[derived from displacements and Berry phases for the dielectric response (r2SCAN+U)] NiTa2O6 (nickel tantalate) (#60): mean infrared-active phonon frequency = 244 cm-1